Within LDA, anatase TiO2 with 1 Si for Ti in 8 formula units ((001) film at 0% biaxial strain, space group P-42m, the ideal anatase cell's axes a ≤ b) (remark: the same calculation in r2SCAN+rVV10 missed its lab check; r2SCAN+rVV10 missed a lab check of how strain shifts anatase's soft mode) is found to have a wavenumber of the soft transverse optical phonon polarised along a of 263 1/cm, a frequency of the b-polarised soft phonon of 263 1/cm, a frequency of the c-polarised soft phonon of 236 1/cm, a soft-mode share of the a-axis lattice permittivity of 0.26, a Δε_soft/ε_ion along b of 0.26 and a ratio of the soft-mode dielectric strength to the ionic permittivity along c of 0.10.

O-deficient orthorhombic Pca2_1 ZrO2 with uncompensated vacancies on 3.12% of the O sites (single-domain (001)-oriented film, +2% biaxial strain, Zr32O62 supercell, axis 1 along the long axis, axis 3 along the polarization referenced to fluorite) was studied in PBEsol (remark: not checked against measurements), where its d33,f (clamped film, out-of-plane) equals -8.66 pm/V.

anatase TiO2 ((001) film at +1% biaxial strain, space group I41/amd, the ideal anatase cell's axes a ≤ b) was studied in PBEsol (remark: the same calculation in r2SCAN+rVV10 missed its lab check; r2SCAN+rVV10 missed a lab check of how strain shifts anatase's soft mode), where its wavenumber of the soft transverse optical phonon polarised along a equals 200 1/cm, its frequency of the b-polarised soft phonon equals 200 1/cm, its frequency of the c-polarised soft phonon equals 334 1/cm, its soft-mode share of the a-axis lattice permittivity equals 0.90, its Δε_soft/ε_ion along b equals 0.90 and its ratio of the soft-mode dielectric strength to the ionic permittivity along c equals 1.

The H-Zr pair (H_{i}–Zr_{Hf}) in m-hafnium dioxide (charge -1, C1 symmetry, local vibrational mode: the highest of 3) was studied in RPBE at r2SCAN's lattice, where its harmonic vibrational frequency equals 1512 1/cm.

Within r2SCAN+rVV10, a C atom (in C8H10O2Ru; bonded to 3 H and C; one of 2 alike) of the adsorbed product of the step Ru(dmbd)(CO)3 → Ru(dmbd)(CO)2* + CO (dmbd = 2,3-dimethylbutadiene) on hydroxylated α-Al2O3(0001) (15.3 bridging OH/nm²) (0.73 nm⁻² coverage) (remark: the product may have lower forms) is found to have an internuclear distance of the carbon-hydrogen bond of 1.09 angstrom, a r(C-C) of 1.50 angstrom and a vertical offset Δz from the highest non-H atom of the pre-adsorption surface of 5.2 angstrom.

Within LAK + Boltzmann transport with a constant mean free path, Zr9Pt11 (space group I4/m) (r2SCAN structure) (remark: the same calculation in r2SCAN missed its lab check; the mean Hall coefficient's sign depends on the scattering that is assumed) is found to have a nH(295 K) from the magnitude of the mean Hall coefficient of 8.52 ×10²² cm⁻³ and a Hall mobility per nm of mean free path at 295 K of 0.311 cm² V⁻¹ s⁻¹.

Within ωB97M-V/SMD//B3LYP-D4 with 12 explicit outer waters and a learned potential's vibrations, the aqueous conversion of [Hf(C2H5NO2)(OH)2(H2O)3]²⁺ (pentagonal bipyramidal, singlet, ligand bound by 2 carboxyl O, protonated at amine N) to [Hf(C2H5NO2)(OH)2(H2O)3]²⁺ (octahedral, singlet, ligand bound by 1 carboxyl O, protonated at amine N) (ligand, in any protonation state: glycinate) (remark: not checked against measurements; unsure by about 10 kJ/mol) is found to have a standard-state Gibbs free energy change (25 °C) of 20.0 kJ mol⁻¹.

Within r2SCAN on r2SCAN+rVV10 geometries, one Xe atom in SiO2 glass with six Si atoms per OH group (represented by Si36O75H6) (lowest-energy interstitial site of one cell, centre 3.08 Å from the nearest pristine host atom, shortest contact with the host Xe···O 3.21 Å) (remark: not checked against measurements; the glass is a bond-switching model) is found to have a binding energy of the dissolved species in the host (free gas as zero, negative if bound) of 0.28 eV.

Within harmonic transition-state theory on rev-vdW-DF2, the surface step cyclo[CH(SiI2)CHCHCHCH]* → (Cp)* + SiI2* on the Si-terminated C54-TiSi2(111) surface (remark: this method missed its lab check on barriers) is found to have a base-10 logarithm of the forward reaction rate constant in s⁻¹ at 200 °C of 8.8, a base-10 logarithm of the forward reaction rate constant in s⁻¹ at 300 °C of 9.5 and a base-10 logarithm of the forward reaction rate constant in s⁻¹ at 400 °C of 10.0.

Within transition-state theory on optB88-vdW//r2SCAN+rVV10, HfI4 adsorbed on a full inhibitor layer of acetylacetone (enol) (bound by Hacac → C5H7O2* + ½ H2; 2.5 per nm²) on bare Ru(0001) (1.57 nm² cell) (remark: not checked against measurements; with estimated vibrations) is found to have a kB T² d ln k_des/dT for molecular desorption at 250 °C of 0.77 eV, a decadic logarithm of the molecular desorption rate constant in s⁻¹ at 150 °C of 8.6, a decadic logarithm of the molecular desorption rate constant in s⁻¹ at 250 °C of 10.4 and a decadic logarithm of the molecular desorption rate constant in s⁻¹ at 350 °C of 11.5.

A Ga atom (bonded to 4 O; 3.91 Å from the defect) at interstitial H (charge -1; as H on metal; nearest metals In at 1.9 Å, In at 1.9 Å, Ga at 2.7 Å, Ga at 2.8 Å and Ga at 3.3 Å) in a-InGaO (In:Ga = 1:2) was studied in r2SCAN (remark: such values missed their lab check; a learned potential made the glass; usually not the lowest form at this charge), where its ⁷¹Ga quadrupolar coupling constant C_Q equals 13.5 MHz and its ηQ equals 0.43.

Within r2SCAN+rVV10//rev-vdW-DF2, H atom transfer from adsorbed CH3CH(CH3)OH to the Al-terminated Al3Ti(110) surface, leaving CH3CH(CH3)O* (remark: not checked against measurements) is found to have a ΔrE for separately adsorbed species of -0.88 eV.

Within r2SCAN+rVV10//rev-vdW-DF2, CH3NCH2 on Al/Ni-terminated NiAl(110) (remark: the same calculation in rev-vdW-DF2 missed its lab check) is found to have a ΔE_ads (negative for stable adsorption) of -1.30 eV and a formation energy relative to CH4(g), NH3(g) and H2(g) of 2.19 eV.

An O atom (bonded to 3 In; 3.98 Å from the defect) at interstitial H (charge +1; as a hydroxyl; nearest metals Ga at 2.5 Å, Ga at 2.6 Å, Ga at 2.6 Å, In at 2.8 Å and In at 2.9 Å) in amorphous In-Ga oxide (In:Ga = 2:1) was studied in r2SCAN (remark: not checked against measurements; a learned potential made the glass; without the cell's charged background, about 0.2 eV higher per unit of positive charge; with the core hole its sign may differ), where its O 1s binding energy shift in the initial-state approximation, relative to the O mean in the pristine film equals -0.33 eV and its initial-state ΔBE(O 1s) vs. the same atom without the defect equals -0.18 eV.

the cubic titanium monocarbide(3 1 1) surface (space group Fm-3m) (15.7 Å slab, cut between atomic planes 0.65 Å apart, with C outermost on one side and Ti on the other, reconstructed in a cell of 5.30 × 6.12 Å at 107°, on the side cut with C outermost, for the Ti atom 0.84 Å below the outermost atom) was studied in r2SCAN (remark: may depend on the slab's thickness; r2SCAN probably overstates the clean faces' magnetism), where its net Bader charge equals 1.58 e, its closest Ti-C contact equals 2.01 angstrom and its local magnetic moment equals 0.11 Bohr magnetons.

Within r2SCAN+rVV10, a 4-layer stack of InSe in AbbA BccB CbbC BaaB stacking (sites labeled bottom to top, uppercase for anions and lowercase for cations) (remark: not checked against measurements) is found to have a wavefunction weight on layer 1 from the bottom at the conduction band edge Ec of 19 %, a wavefunction weight on layer 2 from the bottom at the conduction band edge Ec of 30 %, a wavefunction weight on layer 3 from the bottom at the conduction band edge Ec of 30 % and a wavefunction weight on layer 4 from the bottom at the conduction band edge Ec of 20 %.